Computed values

crystal	symmetry	case	theory	remark	result
zincite (zinc oxide)	-	Asᵢ	r²SCAN with HSE06 band edges	a lower state may be missing; a further charge may be stable	maximum stable charge state, q_max 3 e; q_min (lowest stable charge state) 0.00 e
wurtzite GaN	P63mc	Nb on Ga's site	DD-RSH-CAM	a further charge may be stable	maximum stable charge state, q_max 2 e; q_min (lowest stable charge state) 0.00 e
diamond-cubic germanium	Fd3̄m	O_Ge	HSE06	a further charge may be stable; this method missed its lab check	maximum stable charge state, q_max 0.00 e
rhombohedral lithium niobate	R3c	Ruᵢ	HSE06	a lower state may be missing; a further charge may be stable; the carriers may be the host's own; a charge may not be stable; this method missed its lab check	maximum stable charge state, q_max 6 e
wurtzite cadmium sulfide	P6₃mc	La_Cd	r²SCAN+rVV10 with HSE06 band edges	this method missed its lab check	maximum stable charge state, q_max 1 e; q_min (lowest stable charge state) 0.00 e
A-lanthanum oxide	-	Ruᵢ	DD-RSH-CAM	a lower state may be missing; a further charge may be stable; this method missed its lab check	maximum stable charge state, q_max 5 e; q_min (lowest stable charge state) 0.00 e
C-type dysprosium oxide	-	P_O	HSE06	a further charge may be stable; not checked against measurements	maximum stable charge state, q_max 5 e; q_min (lowest stable charge state) -1 e
B-tantalum pentoxide	-	Mgᵢ	r²SCAN with HSE06 band edges	a lower state may be missing; a further charge may be stable	maximum stable charge state, q_max 2 e; q_min (lowest stable charge state) 1 e
ordered Hf₀.₅Zr₀.₅O₂	P2₁	Y_Hf, ordered phase of the alloy	DD-RSH-CAM	this method missed its lab check	maximum stable charge state, q_max 1 e; q_min (lowest stable charge state) -1 e
2H-WS2	P63/mmc	N on S's site	r²SCAN+rVV10 with HSE06 band edges	this method missed its lab check	maximum stable charge state, q_max 0.00 e; q_min (lowest stable charge state) -1 e
o-hafnium oxide	Pca2₁	Nb_Hf	DD-RSH-CAM	this method missed its lab check	maximum stable charge state, q_max 1 e
CuAu-ordered Ga₀.₅Al₀.₅As	P4̄m2	Si_As, ordered phase of the alloy	DD-RSH-CAM	this method missed its lab check	maximum stable charge state, q_max 0.00 e; q_min (lowest stable charge state) -1 e